Computed values

PBEsol gives HfNF in R-3m a Debye temperature from elastic constants of 378.1 K.
SCAN+rVV10 gives AgFeGa₂Ir₄ in #123 (remark: doubtful: it includes the strain energy of another functional's geometry) an E_form of -0.07 eV atom⁻¹.
PBEsol predicts that AlHf₇N₂ in #225 (remark: without LO-TO splitting) has a top zone-centre optical mode of 536 cm⁻¹.
WC gives Hg₄MgS₄Te in #119 (remark: doubtful: it includes the strain energy of another functional's geometry) an E_form of -0.38 eV atom⁻¹.
OFR2 predicts that Lu2Ge2O7 in P43212 (remark: doubtful) has a harmonic average of the effective mass of holes over crystal directions of 2.338 m₀.
r²SCAN predicts that Ni2CuAl5 in P2 (on the lattice of Ni2AgAl5) has a mean nearest-neighbour distance of 2.561 Å and a mean distance between the copper site and the 12 closest atoms of 2.692 Å.
GW (G0W0@HSE06) predicts that Pd2TeSeO6 in Cm (+2% uniaxial strain along [010]) has a calculated energy gap of 3.11 eV.
r²SCAN predicts that Ga₂GeIr₄SiSr₄ in #107 has an average volume per atom of 23.2 Å3/atom.